Sr2AgSn8 (#123) by r2SCAN → occupation n_4d per Ag atom 9.7, occupied Ag 4d band center relative to the Fermi level -5.60 eV, occupation n_5s per Sn atom 1.7, occupied Sn 5s band center relative to the Fermi level -6.95 eV, occupation n_5p per Sn atom 2.6, occupied Sn 5p band center relative to the Fermi level -2.76 eV
Y3Zn3Si (Imm2) by r2SCAN → occupation n_4d per Y atom 2.3, occupied Y 4d band center relative to the Fermi level -1.65 eV, occupation n_3d per Zn atom 9.9, occupied Zn 3d band center relative to the Fermi level -7.32 eV, occupation n_3p per Si atom 3.6, occupied Si 3p band center relative to the Fermi level -2.61 eV
Mg(SCN)2·4H2O (#14) by r2SCAN+rVV10 → occupation n_2p per N atom 3.8, mean energy of the filled nitrogen 2p states measured from the valence band edge -3.23 eV, occupation n_1s per H atom 0.4, mean energy of the filled hydrogen 1s states measured from the valence band edge -7.83 eV, occupation n_2p per C atom 2.1, mean energy of the filled carbon 2p states measured from the valence band edge -3.78 eV
BiCu7O12 (#204) by r2SCAN → occupation n_2p per O atom 5.0, mean energy of the filled oxygen 2p states measured from the valence band edge -3.25 eV